First-principles data

At the LDA+U level, SrGdAu2Ga2 (P-3m1) shows a DOS within ~0.2 eV of EF of 0.564 states/eV per atom, a spin polarisation in the vicinity of the Fermi level of -11.77 % and a maximum local spin moment of 6.934 μB.
According to DFT (PBEsol), YNi2Si2 (I4/mmm) has a DOS within ~0.2 eV of EF of 0.620 states/eV per atom.
According to DFT-LDA, ordered Mn2Ga0.5Al0.5 (Cmmm) ((001)-plane biaxial strain: -3.6%) has a DOS within ~0.2 eV of EF of 0.966 states/eV per atom.
At the HISS level, Ni2AuGa (P4/mmm) shows a DOS within ~0.2 eV of EF of 0.159 states/eV per atom and an average Fermi velocity of 5.448 10⁵ m/s.
According to optPBE-vdW, La2SbSe (P4/mmm) has a DOS within ~0.2 eV of EF of 0.497 states/eV per atom, an average Fermi velocity of 5.409 10⁵ m/s, a direction-averaged Drude plasma frequency of 3.552 eV, a basal-plane Drude plasma energy ħω_p of 3.490 eV, a bare c-axis plasma frequency ωp,c of 3.674 eV and an orientation-averaged ρλ product of 22.56 10⁻¹⁶ Ω m².
According to r2SCAN+SOC, WAu5 (Cmmm) has a DOS within ~0.2 eV of EF of 0.722 states/eV per atom.
According to HISS, TiAu4 (I4/m) has a DOS within ~0.2 eV of EF of 0.306 states/eV per atom.
According to DFT-LDA, CdPdAu6 (I4/mmm) (at 2 GPa) (remark: doubtful) has a DOS within ~0.2 eV of EF of 0.283 states/eV per atom.
According to r2SCAN meta-GGA, MgAu2Sn (Pm) has a DOS within ~0.2 eV of EF of 0.322 states/eV per atom, an average Fermi velocity of 8.911 10⁵ m/s, a direction-averaged Drude plasma frequency of 6.878 eV and an orientation-averaged ρλ product of 11.50 10⁻¹⁶ Ω m².
According to HSE06 hybrid DFT, ordered Ge0.5Si2.5C (Amm2) (P = 3 GPa) has a DOS within ~0.2 eV of EF of 0.045 states/eV per atom.
At the DFT (PBEsol) level, Mo2RuCu (Cmmm) (at the lattice parameters of Ta2RuCu) shows a DOS within ~0.2 eV of EF of 0.874 states/eV per atom, an average Fermi velocity of 3.653 10⁵ m/s, a direction-averaged Drude plasma frequency of 5.427 eV and an orientation-averaged ρλ product of 7.989 10⁻¹⁶ Ω m².
At the MS-B86bl level, ordered Ti0.5Zr0.5Cu (P4mm) (at the lattice parameters of HfZrCu2) shows a DOS within ~0.2 eV of EF of 0.677 states/eV per atom and an average Fermi velocity of 3.802 10⁵ m/s.
According to HSE06 hybrid DFT, CaF2-type cobalt disilicide ((110)-plane biaxial strain: +1%) has a DOS within ~0.2 eV of EF of 0.265 states/eV per atom and an average Fermi velocity of 9.569 10⁵ m/s.
According to DFT (PBEsol), MgPtIn (F-43m) has a DOS within ~0.2 eV of EF of 0.443 states/eV per atom, an average Fermi velocity of 8.965 10⁵ m/s, a polycrystalline shear modulus in the Voigt-Reuss-Hill approximation of 23.92 GPa, a Young's modulus (Voigt–Reuss–Hill average) of 66.05 GPa, a single-crystal elastic constant C11 of 126.7 GPa and a single-crystal elastic constant C12 of 74.98 GPa.
At the DFT (PBEsol) level, AgCuHgPbTe4 (I-4) shows a DOS within ~0.2 eV of EF of 0.289 states/eV per atom.
According to LAK, TaTiMo3 (I4mm) has a DOS within ~0.2 eV of EF of 0.984 states/eV per atom.
According to DFT-LDA, VTi2Se4Te2 (C2/m) has a DOS within ~0.2 eV of EF of 0.641 states/eV per atom, a spin polarisation in the vicinity of the Fermi level of 38.82 % and a maximum local spin moment of 0.948 μB.
At the HSE06 hybrid DFT level, RhPtZnGa (Pmmm) shows a DOS within ~0.2 eV of EF of 0.173 states/eV per atom, a polycrystalline shear modulus in the Voigt-Reuss-Hill approximation of 77.11 GPa, a Young's modulus (Voigt–Reuss–Hill average) of 204.8 GPa, a VRH Poisson's ratio of 0.328, a polycrystalline P-wave velocity of 4.828 km s⁻¹ and a shear sound speed (polycrystalline) of 2.443 km s⁻¹.
At the DFT (PBEsol) level, Nb2Pd (I4/mcm) ((001)-plane biaxial strain: -0.8%) shows a DOS within ~0.2 eV of EF of 1.115 states/eV per atom, a strain energy per atom of 2.457 meV atom⁻¹ and a mean in-plane stress (negative in compression) of -3.057 GPa.
According to HSE06 hybrid DFT, SnPb3C2Ge2 (Pmm2) has a DOS within ~0.2 eV of EF of 0.209 states/eV per atom.
According to DFT-LDA, ordered Ti0.75Zr0.25 (P-6m2) has a DOS within ~0.2 eV of EF of 1.103 states/eV per atom and an average Fermi velocity of 2.211 10⁵ m/s.
At the HISS level, TiCoAl (I4mm) (uniaxially strained by -1% along [001]) shows a DOS within ~0.2 eV of EF of 0.528 states/eV per atom and an average Fermi velocity of 3.294 10⁵ m/s.
According to DFT-LDA, TiCu3 (Pm-3m) has a DOS within ~0.2 eV of EF of 1.605 states/eV per atom, an average Fermi velocity of 2.045 10⁵ m/s and a maximum local spin moment of 0.038 μB.
At the HSE06 hybrid DFT level, MgLa2TlN (P4/mmm) shows a DOS within ~0.2 eV of EF of 0.200 states/eV per atom, a polycrystalline shear modulus in the Voigt-Reuss-Hill approximation of 47.43 GPa, a Young's modulus (Voigt–Reuss–Hill average) of 117.0 GPa, a single-crystal elastic constant C11 of 146.9 GPa, a single-crystal elastic constant C12 of 29.26 GPa and a single-crystal elastic constant C13 of 53.86 GPa.